r2SCAN predicts that SrTh(CN2)3 (R3) has an energy separation between the two highest valence bands of 0.20 eV. r²SCAN+rVV10 gives ScLa3Se6 (Pnnm) an energy separation between the two highest valence bands of 0.12 eV. r2SCAN predicts that iridarsenite (IrAs2) has an energy separation between the two highest valence bands of 0.00 eV. r2SCAN predicts that Cu2SiS3 (Fdd2) has an energy separation between the two highest valence bands of 0.14 eV.